formula	space group	case	theory	calculated energy gap [eV]	observed
Pb6STeSe4	Cm	-	HSE06 hybrid DFT	0.89	-
(110)-oriented TiRu2Ni3Al4 surface	P4mm	8.4-Å-thick slab	HSE06 hybrid DFT	0.00	-
chalcopyrite-ordered GaAs0.5Sb0.5	-	-	TASK	0.99	GaAs0.5Sb0.5 (alloy, F-43m): band gap = 0.81 eV
(001)-oriented Pd6CuAl2 surface	Fmmm	18.2-Å-thick slab	GGA-PBEsol	0.00	-
SrCuGe	I41md	-	HSE06 hybrid DFT	0.00	-
NaCl-type UBi	-	-	DFT-LDA	0.00	-
ordered Ba0.75Ca0.25	-	(110) film, ca. 14 Å thick, outermost barium exchanged for lanthanum	r2SCAN meta-GGA	0.00	-
InGaAlSb3	Amm2	-	r2SCAN meta-GGA	0.00	-
CrIr2	Cmcm	(001) surface, 6.4 Å film	r2SCAN meta-GGA	0.00	-
(100)-oriented PtAuCuIn surface	I-4m2	6.0-Å-thick slab	HSE06 hybrid DFT	0.00	-
Cd3SSe2	P63mc	-	DFT-LDA	0.38	-
(11-20)-oriented SrNiCu2 surface	R-3m	4.1-Å-thick slab	HSE06 hybrid DFT	0.00	-